crystal; system; functional; N–Ti bond length at the defect [Å]; net integrated spin magnetization [Bohr magnetons]
magnesium monoxide; N_O-Ti_Mg pair, 0 charge state, point group C4v; r2SCAN; 1.890; 1